First-principles data

## CO adsorbed on the Rh(211) surface with 9.4 preadsorbed CO per nm², simulation cell of 1.07 nm² in the surface plane
rev-vdW-DF2 results
closest C(ads)–Rh(surf) contact: 2.07 Å
adsorbate C–O bond length: 1.19 Å